compound, symmetry, case, method, net magnetization [μB per atom]
KAgRuCl6, P312, -, PBEsol, 0.22
Rh2Co, "C2/m, No. 12", -, PBEsol, 0.74
W2V2STe7, "P3m1, No. 156", +1% biaxial strain in the (0001) plane, HSE06, 0.17
V2MoSe4Te2, "P3m1, No. 156", -, r2SCAN+rVV10, 0.23
IrCo2NiAl4, R-3m, -, LDA, 0.10
PtNi7, "P-6m2, No. 187", -, r2SCAN, 0.68
CrC2, "P6/mmm, No. 191", on the lattice of CrB2, LDA, 0.51
Pt3Ni4Si, "P4/mmm, No. 123", at 9 GPa, r2SCAN, 0.30
FeCoPb, "P63/mmc, No. 194", -, WC, 1.20
Co2Pd2Cu3, "Imm2, No. 44", -1% uniaxial strain along [100], PBEsol, 0.57
TlNiScF6, "P312, No. 149", -, PBEsol, 0.22
calcite-type iron borate, "R-3c, No. 167", -, LDA, 0.00
Mo3VS8, P-6m2, at 4.5 GPa, HSE06+D3(BJ), 0.08
Rb2FeF5, P4/mmm, -, PBEsol, 0.00
Mn2CrS6, C2/m, -, HSE06, 0.91
Fe14AlSn, Cmmm, +2% biaxial strain in the (010) plane, HSE06, 2.38